{"formula": "monoclinic HfO2", "sg": "No. 14", "case": "hafnium-site scandium paired with oxygen-site nitrogen, charge -1, spin 1/2, on the O site with 4 Hf at a mean 2.20 Å, about C1 symmetry, nucleus: O with 3 Hf at 2.11 to 2.23 Å and 1 Sc at 2.22 Å, 2.75 Å from the atom with the most spin", "xc": "PBEsol on HSE06 geometries", "remark": "this charge is never the stable one", "Fermi contact hyperfine coupling a_iso of ¹⁷O [MHz]": -7.45, "anisotropic ¹⁷O hyperfine coupling constant b (A∥ = a + 2b) [MHz]": -6.00, "CQ(¹⁷O) [MHz]": -0.73, "Voronoi spin population of the atom [electrons]": 0.036}
{"formula": "O monovacancy close to the am-SiO2/beta-Ga2O3(-201) heterointerface", "case": "z = 3.1 Å into a-SiO2 (z = 0 at interface 2), bonding neighbors: 2 Si", "xc": "TASK", "remark": "one site in one model; one charge is only metastable; includes a wider rearrangement of the stack; its rebonding leaves an atom further out short of a bond; not converged with the cell's size; the same calculation in HSE06 missed its lab check", "ε(+2/+1) above the β-Ga2O3 valence band maximum [eV]": 4.29}
{"formula": "ZnSe", "case": "zinc monovacancy paired with selenium-site nitrogen, charge -2, C3v symmetry, local vibrational mode: the 2nd highest of 2", "xc": "DFT-r2SCAN", "KE(defect N)/KE(mode)": 0.84, "maximum kinetic energy distribution (KED) fraction among the 3 zinc atoms 1.96 Å from the defect's nitrogen": 0.04, "2nd largest fractional contribution to the mode kinetic energy among the 3 Zn neighbours 1.96 Å away from the N of the defect": 0.04, "squared amplitude of the normalised mass-weighted eigenvector on a Zn atom 1.96 Å from the defect N, 3rd largest of 3 such values": 0.04, "tilt of the defect N atom's oscillation direction away from ⟨111⟩ [deg]": 0}
{"formula": "IrSi", "sg": "No. 62", "case": "chlorine diffusing interstitially, HCl/H2 atmosphere with 1 bar of each gas, along the fastest direction [010], extrapolated from the dilute regime assuming no compound forms", "xc": "RPBE + harmonic transition-state theory on rescaled r2SCAN geometries and vibrations", "remark": "not checked against measurements; the small cell strains the interstitial, raising its energy; the small cell strains the saddle, raising its energy", "log10 P (permeability in atoms/m/s, T = 100 °C)": -74.8, "log10 P (permeability in atoms/m/s, T = 400 °C)": -34.0, "log10 P (permeability in atoms/m/s, T = 800 °C)": -15.1}
{"formula": "baddeleyite (ZrO2)", "case": "zirconium-site niobium, charge 0, spin 1/2, about C1 symmetry, nucleus: Nb with 7 O at 2.00 to 2.27 Å, part of the defect and with the most spin", "xc": "DD-PBE0 on HSE06 geometries", "remark": "not checked against measurements", "CQ(⁹³Nb) [MHz]": 125}
{"formula": "isolated slab with 6 metal-atom layers built from bulk ferroelectric Pca21 HfO2 in the (111) orientation", "case": "polar axis c, with 1 × (OH⁻ added on the positive face and H⁺ added on the negative face), doped with 1 Ti for Hf per 45 Å² cell, dopants in the middle layers", "xc": "PBEsol on r2SCAN+rVV10 geometries", "remark": "not checked against measurements; sensitive to the arrangement of H; its sign can depend on which middle layer the dopants took", "change in vacuum-level offset upon doping (positive-polarization face minus negative-polarization face) [eV]": -0.07}
{"formula": "the gas-phase abstraction Cu(dmap)2 + OH → Cu(CH3N(CH2)CH2CH(CH3)O)(dmap) + H2O", "case": "dmap: 1-dimethylamino-2-propoxide", "xc": "PBE0-D3(BJ)//ωB97X-D3(BJ)", "remark": "the same calculation in ωB97M-V missed its lab check on activation energies; spin-contaminated", "ΔH‡(298 K) relative to separated reactants on the singlet surface [kJ/mol]": -33.1}
{"formula": "saturated AlN(10-10) with one Al–OH bond per topmost Al and one N–H bond per topmost N", "case": "band of the bend of NH bonded to three Al (the higher in wavenumber of 2 such; one mode per cell) at the reacting site before the step O-H* + HfCl4 → O-HfCl3* + HCl, 0.9 nm² supercell", "xc": "DFT-PBEsol", "ω_harm [cm^-1]": 978}
{"formula": "quartz (SiO2)", "sg": "No. 154", "case": "oxygen interstitial paired with silicon-site zirconium, net spin moment: 1 μB for charge -1, 0 μB for charge -2, metastable defect configuration for charge -1", "xc": "HISS", "remark": "such values missed their lab check", "photoluminescence linewidth at 0 K for recombination of a conduction-band electron with the defect in charge state -1 [eV]": 0.75, "luminescence band width at 0 K for capture of a hole by the defect with charge -2 [eV]": 0.70}
{"formula": "an extra In atom in amorphous Y2O3", "case": "charge +1, mean over cells", "xc": "HSE06 on r2SCAN geometries", "remark": "not checked against measurements; a learned potential made the glass", "migration energy barrier to a distance of 10 Å, referenced to the lowest site [eV]": 3.86}
{"formula": "α-Al2O3", "sg": "No. 167", "case": "aluminum-site zirconium paired with oxygen-site chlorine, most stable configuration of each charge state", "xc": "DD-r2SCAN", "remark": "the supercell may bias an open shell's anisotropy; not checked against measurements", "lowest principal value of the force dipole tensor at defect charge q = +1, Fermi level at the top of the valence band (positive when it dilates the crystal) [eV]": 29.9, "middle of the three eigenvalues of the elastic dipole P, charge state q = +1, Fermi level pinned at the VBM, P > 0 for expansion [eV]": 39.5, "elastic dipole tensor, max. principal value (q = +1, EF at VBM, > 0 for expansion) [eV]": 45.7}
{"formula": "reaction Mo(PhEt)2* → Mo(cyclo[C(CHCH3)CHCHCHCHCH])(PhEt)* + H* on Mo(321) precovered with 5.4 CO per nm²", "case": "1.67 nm² cell, PhEt: ethylbenzene", "xc": "harmonic transition-state theory on optB88-vdW//rev-vdW-DF2", "remark": "the same calculation in rev-vdW-DF2 missed its lab check on clean surfaces' barriers; an adsorbate's ring lies on the surface, and has nearly left its metal; the barrier may be too low, as DFT didn't follow the whole path; may be too fast, as any rise to the separated fragments isn't counted", "log10 of the rate constant of the forward reaction in s⁻¹ at 200 °C": 4.3, "log10 of the rate constant of the forward reaction in s⁻¹ at 300 °C": 5.6, "log10 of the rate constant of the forward reaction in s⁻¹ at 400 °C": 6.6}
{"formula": "CH2CHCCH adsorbed on Si/Ti-terminated Ti5Si3(0001)", "xc": "detailed balance with unit sticking on r2SCAN+rVV10//rev-vdW-DF2", "remark": "the same calculation in rev-vdW-DF2 missed its lab check on binding energies; run without spin, with rev-vdW-DF2's change with spin added; the program warned about an electronic state", "log10 of the rate constant for desorption in s⁻¹ at 200 °C": -33.1, "log10 of the rate constant for desorption in s⁻¹ at 300 °C": -24.0, "log10 of the rate constant for desorption in s⁻¹ at 400 °C": -17.6}
{"formula": "short-circuited TiN(111)/HfO2(001)/TiN(111) capacitor with a polar Pca2_1 film and Ti-terminated electrodes", "case": "8 cation planes thick, rock-salt TiN strained to fit the film, abrupt single-domain model, polarization counted from cubic fluorite, with 1 O added for each outermost cation at its top interface, polarized toward the top interface", "xc": "r2SCAN+rVV10", "remark": "the same calculation in HSE06 missed its lab check", "electron barrier Φe at the interface with negative bound polarization charge [eV]": 1.11, "electron barrier Φe at the interface with positive bound polarization charge [eV]": 0.82, "Schottky barrier for holes ΦBp (P away from the contact) [eV]": 3.85, "Schottky barrier for holes ΦBp (P toward the contact) [eV]": 4.14}
{"formula": "amorphous ternary oxide containing indium and gallium in a mole ratio of 1 to 1", "case": "Ga atom (bonded to 4 O; 3.67 Å from the defect) at an O vacancy holding one H (charge -1; as H on metal; the missing O was bonded to 2 In and 1 Ga; nearest metals Ga at 1.9 Å, In at 2.3 Å, In at 2.5 Å, In at 3.6 Å and Ga at 3.7 Å)", "xc": "DFT-r2SCAN", "remark": "not checked against measurements; a learned potential made the glass; it may ionize in a larger cell; metals trap two of the electrons, and in HSE06 such forms are almost never as stable as charge +1; without the cell's charged background, about 0.2 eV higher per unit of positive charge; with the core hole its sign may differ", "initial-state Ga 1s core-level shift (CLS) from the mean Ga binding energy in the defect-free film [eV]": -0.08, "initial-state Ga 1s core-level shift (CLS) from the same atom's binding energy in the pristine structure [eV]": -0.01}
{"formula": "bare amorphous InGaZnO4 substrate", "case": "surface Ga atom (bonded to 3 O, and to N of the adsorbate; 2.6 Å below the adsorbate-free surface's top heavy atom) beside the adsorbed product of the step Hf(NMe2)3* → Hf(NMe2)2* + NMe2* (earlier: Hf(NMe2)4 dissociates at its bond to NMe2), surface coverage 0.86 nm⁻²", "xc": "r2SCAN ΔSCF on r2SCAN+rVV10 geometries", "remark": "its lab check passed, but had no case like this; one small patch, and a learned potential made the glass; the product may have lower forms", "Ga 2p3/2 binding energy shift relative to the substrate peak [eV]": 0.24, "ΔBE_initial(Ga 2p3/2) vs. substrate peak [eV]": 0.20, "final-state contribution to the Ga 2p3/2 core-level shift relative to the substrate peak [eV]": 0.04}
{"formula": "clean (111) surface of iridium", "case": "band of the C-C stretch of CH3 bonded to C (2 modes per cell) at the reacting site before the step ZnEt* → Zn* + Et* (earlier: ZnEt2 dissociates at its bond to Et), 1.0 nm² supercell", "xc": "r2SCAN+rVV10", "remark": "noisy force constants", "axial component of the bond's Cartesian interatomic force constant [eV/Å²]": 18.5}
{"formula": "wurtzite GaN", "sg": "P63mc", "case": "Mn on Ga's site next to Sc on Ga's site, charge +1, spin 3/2, about Cs symmetry, nucleus: N with 1 Mn at 1.96 Å and 3 Ga at 1.97 to 1.98 Å, 1.96 Å from the atom with the most spin", "xc": "DD-PBE0 on HSE06 geometries", "isotropic hyperfine parameter A_iso of ¹⁴N [MHz]": 7.63, "axial part b of the ¹⁴N hyperfine interaction (A∥ = a_iso + 2b) [MHz]": 1.69, "¹⁴N nuclear quadrupole coupling constant [MHz]": -1.37, "Voronoi spin population of the atom [electrons]": 0.087}
{"formula": "amorphous ternary oxide containing indium and gallium in a mole ratio of 2 to 1", "case": "O atom (bonded to 2 In and 1 Ga; 3.11 Å from the defect) at an O vacancy holding one H (charge -1; as H on metal; the missing O was bonded to 1 In and 2 Ga; nearest metals Ga at 1.7 Å, Ga at 1.9 Å, In at 1.9 Å, In at 3.2 Å and In at 3.3 Å)", "xc": "DFT-r2SCAN", "remark": "not checked against measurements; a learned potential made the glass; it may ionize in a larger cell; metals trap two of the electrons, and in HSE06 such forms are almost never as stable as charge +1; without the cell's charged background, about 0.2 eV higher per unit of positive charge; with the core hole its sign may differ", "initial-state O 1s core-level shift (CLS) from the mean O binding energy in the defect-free film [eV]": -0.36, "initial-state O 1s core-level shift (CLS) from the same atom's binding energy in the pristine structure [eV]": -0.29}
{"formula": "GaAs", "case": "gallium-site zinc paired with gallium-site tin, most stable configuration of each charge state", "xc": "DFT-r2SCAN", "lowest eigenvalue of the elastic dipole tensor in charge state 0 (positive for lattice expansion) [eV]": 4.5, "second-largest principal component of the elastic dipole tensor for charge state 0 (positive if the defect expands the lattice) [eV]": 4.6, "elastic dipole tensor, max. principal value (q = 0, > 0 for expansion) [eV]": 4.8}
{"formula": "hexagonal GeO2", "case": "germanium-site yttrium paired with germanium-site silicon, charge -1, C1 symmetry, local vibrational mode: the highest of 7, mainly a stretch of O-Si", "xc": "RPBE at r2SCAN's lattice", "remark": "its lab check passed, but had no case like this; the structure may be metastable in r2SCAN", "harmonic vibrational wavenumber [cm^-1]": 1021}
{"formula": "polar orthorhombic ZrO2 (space group Pca2_1) with 3.12% of the cations replaced by Si and 3.12% by Ce", "case": "zero stress, one Zr30SiCeO64 special quasirandom structure (SQS)", "xc": "DFT-r2SCAN", "remark": "not checked against measurements; uncertain, as one strain is very soft", "polycrystalline bulk modulus in the Hill approximation [GPa]": 187, "GH [GPa]": 91}
{"formula": "the reaction Ru(cymene)(chd)* + O* → Ru(chd)* + cyclo[C(CH(CH3)2)CHCHC(CH3)(O)CHCH]* on Ru(10-11)", "case": "chd: 1,3-cyclohexadiene, cymene: p-cymene", "xc": "harmonic transition-state theory on rev-vdW-DF2", "remark": "this method missed its lab check on barriers; an adsorbate's ring lies on the surface, and has nearly left its metal; the path may rise further; only an estimate, as no saddle converged", "log10 of the site-normalized backward rate constant in s⁻¹ at unit coverages, 300 °C": -21.1}
{"formula": "cubic BN", "case": "nitrogen monovacancy paired with boron-site silicon, charge +1, spin 1/2, about Cs symmetry, nucleus: N with 3 B at 1.55 to 1.58 Å and 1 Si at 1.81 Å, 2.97 Å from the atom with the most spin, mean of 2 alike", "xc": "DFT-HSE06", "atomic p spin population ρp (PAW sphere) [electrons]": 0.015}
{"formula": "the reaction Ti(CH3CH(CH3)O)4* → Ti(CH3CH(CH3)O)3* + CH3CH(CH3)O* on Si/Ti-terminated C54-TiSi2(131) (axes a < b < c)", "xc": "r2SCAN+rVV10//rev-vdW-DF2", "remark": "this method puts whole depositions too far uphill", "reaction energy with each species adsorbed separately [eV]": -1.41}
{"formula": "C dangling bond (backed by three Si, a C adatom over a second-layer C) with added OH near the interface of SiO2 on the polar faces of 4H-SiC", "case": "d = 0.4 Å into a-SiO2 from interface 1, 4H-SiC(0001) Si face / a-SiO2", "xc": "HISS", "remark": "one site in one model; the site was built around H, so may be tight; a lower structure may be missing; its depth differs with its charge; not checked against measurements", "passivation reaction energy (negative if exothermic) exchanging atoms with O2 molecules and H2 molecules (Fermi level at mid-gap of 4H-SiC) [eV]": -2.91, "reaction energy for defect + H2O → passivated defect + 1/2 H2 (negative if exothermic), Fermi level at midgap of 4H-SiC [eV]": -0.15}
{"formula": "Sn_2 on ML 1T-SnS2", "case": "lowest-energy geometry found, no chemical reaction with the support", "xc": "rev-vdW-DF2", "remark": "the same calculation in r2SCAN+rVV10 missed its lab check", "Eb/n relative to isolated adatoms (positive = attractive) [eV]": -0.11, "reaction energy for cluster(N) → cluster(N−1) + isolated adatom, all adsorbed [eV]": -0.21}
{"formula": "protolytic cleavage of a ligand from WCl5 by CH3C(O)OH yielding W(CH3C(O)O)Cl4 and HCl in the gas phase", "xc": "transition-state theory with Eckart tunneling on ωB97M-V//ωB97X-D3(BJ)", "remark": "this method missed its lab check on rates; part of the path wasn't followed, so the barrier may be higher; overstated, as the saddle lies below the reactants; strong spin-orbit coupling is left out", "log10 of the high-pressure-limit rate constant (cm³ molecule⁻¹ s⁻¹) at 100 °C": -13.1, "log10 of the high-pressure-limit rate constant (cm³ molecule⁻¹ s⁻¹) at 200 °C": -13.3, "log10 of the high-pressure-limit rate constant (cm³ molecule⁻¹ s⁻¹) at 300 °C": -13.4, "log10 of the high-pressure-limit rate constant (cm³ molecule⁻¹ s⁻¹) at 400 °C": -13.4}
{"formula": "reaction Rh(EtCp)(chd)* → Rh(cyclo[CH2CHCHCHCHCH])(EtCp)* + H* on Rh(111) precovered with 1.3 (EtCp) per nm²", "case": "1.57 nm² cell, chd: 1,3-cyclohexadiene", "xc": "rev-vdW-DF2", "remark": "this method missed its lab check on clean surfaces' barriers", "activation energy (Ea) relative to the adsorbed reactant state [eV]": 0.73, "difference in gas-referenced transition-state energy between the covered and clean surfaces (covered − clean) [eV]": 0.28}
{"formula": "the reactant complex of the gas-phase protolysis Ru(Me-amd)2(CO)2 + H2O2 → Ru(Me-amd)(OOH)(CO)2 + HMe-amd", "case": "singlet; HMe-amd: N,N'-dimethylacetamidine, Me-amd: N,N'-dimethylacetamidinate", "xc": "ωB97X-D3(BJ)", "r_H–N (bond formed during the reaction) [Å]": 1.83, "Mayer bond order of the new H–N bond made by the reaction": 0.05}
{"formula": "EtOH adsorbed on bare 4H-SiC(11-20)", "case": "coverage 0.93 per nm², intact", "xc": "RPBE-D3//r2SCAN+rVV10", "remark": "the same calculation in r2SCAN+rVV10 missed its lab check; at best metastable, as a reacted form is lower in r2SCAN+rVV10", "energy of adsorption, negative when adsorption is favorable [eV]": -1.57}
{"formula": "(0001) face of bare titanium", "case": "ordered monolayer of the phosphonic acid C8H19O3P (R-PO(OH)2 → RPO3H* + ½ H2, R = octyl), packing density 3.37 molecules/nm², 1 per supercell", "xc": "optB88-vdW on rev-vdW-DF2 geometries", "remark": "not checked against measurements; r2SCAN+rVV10's magnetism here may be an artefact; a packing that reacted further is lower, so the layer may not last; without spin, though the layer may be magnetic", "average reaction energy per adsorbate (uncoated surface and gas as reference, negative = favourable) [eV]": -4.85}